Computed values

Formula & Space group & Case & Functional & Remark & Result \\
\hline
MgTiPd$_4$ & Cmmm & cell parameters taken from MgTiAu$_4$ & MS-PBEl & - & mean density of states in a window of roughly ±0.2 eV centred on E$_F$ 0.713 states/eV per atom \\
K$_2$CdSn & Cmcm & - & SevenNet-0 (machine-learned potential) & without LO-TO splitting & maximum zone-center phonon frequency (no LO-TO splitting) 174 cm⁻¹ \\